DFT results

r2SCAN+rVV10 run on α-cristobalite SiO2(101) with 4.9 single silanols per nm², band of the symmetric Si-O stretch of O bonded to C and Si (mixed with the skeletal bend at Si bonded to C and three O; the higher in wavenumber of 2 such; one mode per cell) at the reacting site after the step O-H* + SiPh(OMe)3 → O-SiPh(OMe)2* + MeOH, 1.6 nm² cell (remark: not checked against measurements; the product may have lower forms) finished: infrared intensity (per cell, field normal to the surface) = 33 km/mol
PBEsol run on clean Si(111)-2×2 with adatoms, band of the wag of PH2 bonded to Si (one mode per cell) at the reacting site after the step PH3(g) → PH2* + H* (at an adatom and the nearest rest atom (bare Si and bare Si)), 1.5 nm² cell (remark: not checked against measurements; the product may have lower forms) finished: infrared intensity (per cell, field normal to the surface) = 0.1 km/mol
PBEsol run on β-Si3N4(0001) with 6.0 NH2 and 6.0 NH per nm², band of the rock of NH2 bonded to Hf and Si (one mode per cell) at the reacting site after the step N-HfCl3* + NH3 → N-HfCl2(NH2)* + HCl (earlier: HfCl4 binds at N-H and loses Cl as HCl), 1.5 nm² cell (remark: not checked against measurements; the product may have lower forms; less sure, as it couples to atoms that were held) finished: infrared intensity (per cell, field normal to the surface) = 26 km/mol
r2SCAN+rVV10 run on hydroxylated α-Al2O3(0001), with 15.3 bridging OH per nm², band of the Hf-O stretch of O bonded to two Al and Hf (mixed with the skeletal bend at Al bonded to six O; Al-O stretch of O bonded to two Al and Hf; one mode per cell) at the reacting site after the step O-H* + HfI4 → O-HfI3* + HI, 1.4 nm² cell (remark: not checked against measurements; the product may have lower forms) finished: infrared intensity (per cell, field normal to the surface) = 120 km/mol